Computed values

With r2SCAN+rVV10 shifted to the HSE06 gap, we obtain for C12H24Cl4CuN6O8S2 in P-1 a static refractive index n(0) of 1.72, a high-frequency dielectric constant of 2.95, an index of refraction at 589 nm of 1.75, a birefringence in the long-wavelength limit of 0.278, a birefringence at 589 nm of 0.310 and an Abbe number Vd of 31.
With DFT-r2SCAN, we obtain for tripotassium hexafluorogallate (K3GaF6) in R-3 an electric field gradient Vzz at Ga of 0.069 ×10²¹ V/m², an asymmetry parameter of the electric field gradient at Ga of 0.00, a magnitude of the Ga quadrupole coupling constant of 0.283 MHz, a highest zero-field quadrupole resonance frequency of the Ga nuclei of 0.142 MHz, an electric field gradient Vzz at F of 7.82 ×10²¹ V/m² and an asymmetry parameter of the electric field gradient at F of 0.10.
With DFT-r2SCAN, we obtain for Ba2GaGe in Amm2 a total magnetic moment per atom of 0.15 μB/atom.
Calculations on Al3AsSe3 in Cm with r2SCAN+rVV10 yield a C11 of 97.5 GPa, a C12 of 13.2 GPa, a C13 of 23.1 GPa, a C22 of 110 GPa, a C23 of 29.2 GPa and a C33 of 88.1 GPa.
With DFT-r2SCAN, we obtain for BiRuO4 in Cmcm a magnitude of the Ru quadrupole coupling constant of 24.5 MHz and a highest zero-field quadrupole resonance frequency of the Ru nuclei of 7.24 MHz.
Calculations on CrPSe in P213 with DFT-r2SCAN yield a mean local plus induced spin moment per Cr atom of 3 μB.
With DFT-r2SCAN, we obtain for VNi6Ga in P4/mmm (remark: metallic, and in good metals electrons carry most of the heat) a K/G of 2.04, a longitudinal sound velocity of 6.39 km s⁻¹, a shear sound velocity of 3.48 km s⁻¹, a Debye sound velocity vD of 3.88 km s⁻¹, a TD of 521 K and a minimum lattice thermal conductivity κ_min of 1.5 W/(m·K).
With DFT-r2SCAN, we obtain for Y8GeSe4S3 in R-3m a volume of 23.1 Å³ per atom.